compound & symmetry & case & functional & remark & result \\
\hline
tetragonal NiAl & I4_1/amd & Zn(Al) center, 1 in 18 & r²SCAN+rVV10 & - & substitution energy 0.76 eV \\
Hf3Al2 & - & (100) film, about 11 Å thick, with In for the outermost Al & HSE06 & - & work function 3.93 eV \\
tetragonal Rb2ZrClBr5 & I4mm & S(Cl) center, 1 in 4 & r2SCAN & - & net spin moment of the cell 1 μB; largest spin moment on one atom 0.559 μB \\
tetragonal Ir5Ge7 & I4mm & - & r2SCAN & - & density of states within about 0.4 eV of the Fermi level 0.375 states/eV per atom \\
scheelite-type RbO4I(001) slab & - & 6.5 Å film & SCAN & doubtful: it includes the strain energy of another functional's geometry & surface energy 0.19 J/m² \\
trigonal Li2UN2 & P-3m1 & C(N) center, 1 in 18 & HSE06 & - & density of states within about 0.4 eV of the Fermi level 0.063 states/eV per atom; spin polarisation near the Fermi level 99.70 %; net spin moment of the cell 17 μB; largest spin moment on one atom 1.575 μB \\
monoclinic Mo3ReS5Se3 & Cm & neutral V(S) center (site 5 of 5), 24-atom cell & r²SCAN+rVV10 & - & mean outward shift of the defect site's first shell of neighbours -0.015 Å; largest shift of a host atom 0.046 Å \\
HfTiN2 & P-3m1 & Ta substituting for Hf (site 2 of 2), 11.1% Ta & LDA (VWN) & - & density of states within about 0.4 eV of the Fermi level 0.377 states/eV per atom \\